Calculated properties

amorphous oxide with a metal composition of In:Ga:Zn = 5:1:3, O atom (bonded to 1 Ga and 2 Zn at 1.85 to 1.95 Å), pristine, quenched model 1 | r²SCAN (remark: such values missed their lab check; a learned potential made the glass) | NQCC C_Q for ¹⁷O 4.14 MHz | η (EFG) 0.43
bare amorphous Al2O3, etch step HF(g) → F (on 1 Al) + H (on 1 O) (HF splitting its H-F bond, starting over Al and O), 1.11 nm² cell | r2SCAN+rVV10 (remark: not checked against measurements; no saddle was found; one patch of a glass that a learned potential made; the barrier from the intact adsorbed state is unknown) | activation barrier from the start of the path 0.00 eV
D022 TaPd3 (I4/mmm), (111) top surface, current in that plane and perpendicular to [1-10], single crystal with fully diffuse surfaces | r2SCAN + a Boltzmann size-effect model (remark: not checked against measurements; its bulk resistivity comes from a calculation that missed its lab check) | ρ(295 K) of a square wire, w = h = 5 nm 51.4 micro-ohm cm | ρ(295 K) of a square wire, w = h = 10 nm 31.5 micro-ohm cm | ρ(295 K) of a square wire, w = h = 20 nm 21.3 micro-ohm cm
an isolated pair of neutral Ne and K atoms, lowest electronic state found, the interaction energy over the bare nuclei's repulsion | scalar-relativistic r2SCAN (remark: not checked against measurements) | screening function φ(0.9 Å) 0.0230 | screening function φ(1 Å) 0.0179 | screening function φ(1.1 Å) 0.0141 | screening function φ(1.2 Å) 0.0110 | screening function φ(1.3 Å) 0.00841 | screening function φ(1.4 Å) 0.00623
(100)-oriented Si<sub>0.5</sub>Ge<sub>0.5</sub> (2×1 surface reconstruction, termination of 1 Cl/dimer atom), recoil ejection of GeCl from the surface, kick along the outward normal to the group GeCl as a whole, which has 2 Ge-Ge and 1 Ge-Si bonds to the surface and whose Ge lies 2.05 Å below the highest atom, 1.22 nm² cell at 0 K | r²SCAN (remark: not checked against measurements) | ΔE for removal of neutral GeCl to infinity (all atoms frozen) 5.07 eV
clean (111) facet of bixbyite-structured Y<sub>2</sub>O<sub>3</sub>, O atom (in ClMoO2; bonded to Mo, and to Y of the surface) of reacted MoO2Cl2 (split into ClMoO2 (on O and Y) and Cl (on Y)), adsorbed at a surface density of 0.52 × 10¹⁴ per cm² | r2SCAN ΔSCF on r2SCAN+rVV10 geometries (remark: its lab check passed, but had no case like this; other products may be lower; less sure, as electrons probably drifted into a level that the hole pulls down) | O 1s core ionization energy (relative to the vacuum level of the surface with no adsorbate, calibrated using one experimental peak) 534.87 eV | E<sub>B</sub>(O 1s) − E<sub>B</sub>(substrate O 1s) 1.06 eV | final-state relaxation term in BE(O 1s) − BE(substrate O 1s) -0.22 eV
gas-phase reaction Bi(NEt2)3 → BiH(NEt2)2 + EtN=CHMe | r2SCAN-D4//PBE0-D3(BJ) (remark: not checked against measurements) | 298 K reaction enthalpy 77.3 kJ mol⁻¹
a-Ta2O5 slab with 4.7 OH per nm² following Mo(CO)6 → Mo(CO)5(ads) + CO(g), H2 adsorbed, simulation cell cross-section 1.27 nm² | r2SCAN+rVV10 (remark: not checked against measurements; one patch of a glass that a learned potential made; the slab has a lower form) | adsorption energy for molecular (undissociated) adsorption, negative if favourable -0.12 eV
amorphous oxide with a metal composition of In:Ga:Zn = 1:3:2, O atom (bonded to 2 Ga and 2 Zn at 1.89 to 2.19 Å), pristine, quenched model 2 | r²SCAN (remark: such values missed their lab check; a learned potential made the glass; the sign means little, as η is near 1) | NQCC C_Q for ¹⁷O 2.95 MHz | η (EFG) 0.95
(100)-oriented β-ZrF<sub>4</sub> surface, reaction Zr(acac)2* + F* + Hacac(g) → Zr(acac)3* + HF(g) at a top Zr atom (originally bonded to 6 F), in-plane supercell area: 1.54 nm2 | ωB97M-V//r2SCAN+rVV10 (remark: not checked against measurements; a state may be metastable; crowded by its periodic images) | reaction energy of the ligand's uptake 0.13 eV
the gas-phase reaction Pt(acac)2 → Pt(acac) + acac, acac: acetylacetonate | a collision-limit estimate on r2SCAN-D4//PBE0-D3(BJ) with Lindemann falloff (remark: not checked against measurements) | log10 of the upper-bound rate coefficient in s⁻¹ (300 °C, 100 Pa N<sub>2</sub> buffer gas) -20.9
amorphous InGaZnO4, O atom (bonded to 3 In and 1 Ga; to 2 In and 1 Ga without the defect; 3.98 Å from the defect) at an O vacancy (charge +2; the missing O was bonded to 1 Ga and 2 Zn; nearest metals Zn at 2.2 Å, Ga at 2.5 Å, Zn at 2.8 Å, Ga at 3.1 Å and Ga at 3.5 Å) | r²SCAN (remark: such values missed their lab check; a learned potential made the glass) | NQCC C_Q for ¹⁷O 2.44 MHz | η (EFG) 0.13
amorphous SiO<sub>2</sub> surface bearing 4.1 OH groups per nm², reaction O-H* + MoCl5 → O-MoCl4* + HCl at a full inhibitor layer of trimethoxy(propyl)silane (bound by Si(nPr)(OMe)3 + H* → SiC5H13O2* + CH4O; 2.8 per nm²), less one molecule per cell,, 10 Pa gas pressure, 1.45 nm² cell | transition-state theory on optB88-vdW//r2SCAN+rVV10 (remark: not checked against measurements; one patch of a glass that a learned potential made; the slab has a lower form; with estimated vibrations) | k<sub>B</sub> T² d ln k/dT for the reaction from the adsorbed state at 400 °C 1.04 eV | log10[k(400 °C)/s⁻¹] for the adsorbed precursor state reacting 5.4 | log10 of the back-reaction rate constant in s⁻¹ at 400 °C 9.3 | E<sub>a</sub>,des of the gaseous product at 400 °C (Arrhenius) 0.25 eV | common logarithm of k<sub>des</sub> in s⁻¹ for the volatile product at 400 °C 12.5 | log10 of the fraction of impinging molecules that react at 400 °C -2.9
P42/nmc tetragonal modification of ZrO<sub>2</sub>, pinned to the (111) surface mesh of the polar phase at 0% biaxial strain, own lowest-energy film orientation | LDA (remark: the same calculation in r2SCAN+rVV10 missed its lab check) | mean static relative permittivity at constant strain 41.0 | static permittivity normal to the film at fixed strain, with its fourfold axis at about 55° to the film's normal 40.9 | smallest eigenvalue of the static ε<sub>r</sub> tensor at zero strain change 19.9 | intermediate principal static dielectric constant at constant strain 49.7 | largest principal static relative permittivity ε^S 53.5
amorphous HfO<sub>2</sub> surface bearing 6.7 OH groups per nm², reaction O-H* + Hf(MeCp)2Me(OMe) → O-Hf(MeCp)2Me* + MeOH (Hf(MeCp)2Me(OMe) = methoxo(methyl)bis(methylcyclopentadienyl)hafnium) at a full inhibitor layer of bis(dimethylamino)dimethylsilane (bound by SiMe2(NMe2)2 + H* → SiC4H12N* + C2H7N; 1.7 per nm²), less one molecule per cell,, 10 Pa gas pressure, 1.19 nm² cell | transition-state theory on rev-vdW-DF2//r2SCAN+rVV10 (remark: not checked against measurements; a spectator ligand has slipped on or left its metal; one patch of a glass that a learned potential made; with estimated vibrations) | log10 of the back-reaction rate constant in s⁻¹ at 250 °C 10.7
V_O defect in amorphous In-Ga-Zn oxide, In/Ga/Zn = 1/1/2, averaged over sites, E<sub>F</sub> = CBM, ½O<sub>2</sub> reference | HISS (remark: a learned potential made the glass; not checked against measurements) | E<sub>f</sub> (q = +2) 4.68 eV